Calculated properties

r2SCAN+D3(BJ)-ATM predicts that Ba2YLuO5 (P1) has a mixing enthalpy with respect to Ima2 Ba₂Lu₂O₅ and Ima2 Ba₂Y₂O₅ of 0.037 meV per atom.